Calculations on gaseous Mg(CF3)2 with PBE0-D3(BJ) yield a Mg-C internuclear separation (center-ligand) of 2.140 angstrom, an intrinsic atomic orbital charge on the central Mg of 1.41 e and a q(Mg) of the central atom from Bader analysis of 1.61 e.
Calculations on gaseous MgMe2 with PBE0-D3(BJ) yield a Mg-C internuclear separation (center-ligand) of 2.087 angstrom, an intrinsic atomic orbital charge on the central Mg of 1.38 e and a q(Mg) of the central atom from Bader analysis of 1.56 e.